Computed values

Hf2Se (dihafnium selenide) in R3m was studied in r2SCAN, where its ΔE_f equals -0.9 eV/atom.
AgBe2AlS4 in R3m was studied in PBEsol, where its ΔE_f equals -0.9 eV/atom.
SrErGa in Pnma was studied in r2SCAN, where its ΔE_f equals -0.4 eV/atom.
Within r2SCAN, Mg2BeZn3 in R-3m is found to have a ΔE_f of -0.1 eV/atom.